First-principles data

DFT (PBEsol) run on H₇Rh₈ (Fm-3m) finished: modulus of rigidity = 69 GPa, elastic modulus (E) = 190 GPa
DFT (r2SCAN) run on Au₄Sn₄Th₃ (I-42m), (100) facet finished: surface energy γ = 0.9 J/m2
DFT (r2SCAN) run on Ga₂₀Nb₄O₄₀Si (C2/m) finished: formation enthalpy = -2.2 eV atom⁻¹
r2SCAN+rVV10 run on Ga₂GeK (P4/nmm) finished: crystallographic density D_x = 4.58 g/cm^3, ΔE vs. competing phases = 31 meV/atom, E_coh = 2.97 eV atom⁻¹, total DOS at the Fermi energy = 0.24 per eV per atom
DFT (r2SCAN) run on AuNZr₂ (P6₃/mmc), (10-10) facet finished: work function = 3.6 eV
hybrid DFT (HSE06) run on Na(HNO3)3(NO3) (R3) finished: calculated E_g^dir = 5.27 eV
DFT (r2SCAN) run on Ni₅Pb₂Ta (I4/mmm) finished: formation enthalpy = -0.1 eV atom⁻¹
DFT (PBEsol) run on Zr3Mo2Ga3B (P63/mcm), (10-10) surface finished: work function = 5.0 eV